DFT results

crystal, space group, method, imaginary part of the dielectric constant due to interband transitions at 0.5 eV, imaginary part of the dielectric constant due to interband transitions at 0.75 eV, imaginary part of the dielectric constant due to interband transitions at 1 eV, imaginary part of the dielectric constant due to interband transitions at 1.25 eV, imaginary part of the dielectric constant due to interband transitions at 1.5 eV, imaginary part of the dielectric constant due to interband transitions at 2 eV
Cu3La2Si5, Ibam, r²SCAN, 59, 48, 37, 33, 29, 24